{"formula": "bare W(110) vs. amorphous Si3N4 (4.3 nm⁻² NH2, 4.3 nm⁻² NH)", "case": "initial uptake of HfCl4 after the inhibitor HCOOH (100 Pa; a layer with a one-molecule gap in each cell wherever it stays), precursor partial pressure 10 Pa", "xc": "transition-state theory on rev-vdW-DF2//r2SCAN+rVV10 (no better than guessing on published processes)", "remark": "this method missed its lab check on sticking probabilities; first steps on ideal surfaces, not a film's selectivity; one patch of a glass that a learned potential made; the limits are for a further step that takes 1 s or no time; the slab has a lower form; this approach missed its lab check on selectivity; uptake on Si3N4 is rough; uptake on W(110) is rough", "lower limit of log10 of the uptake-rate ratio W(110)/Si3N4 at 150 °C": -12.2, "upper estimate of log10 of the uptake rate on W(110) relative to Si3N4 at 150 °C": 7.2}